Simulation summary

tetragonal In2SiTe (space group I-42d, No. 122) by r2SCAN+rVV10 (remark: without LO-TO splitting) => highest Γ-point phonon frequency 361 1/cm
ErFeO3 orthoferrite by HSE06 => electronic dielectric constant 4.95, refractive index 2.22, birefringence δ 0.057, sub-gap reflectivity R 0.144, electronic dipole polarizability 7.50 Å³ per formula unit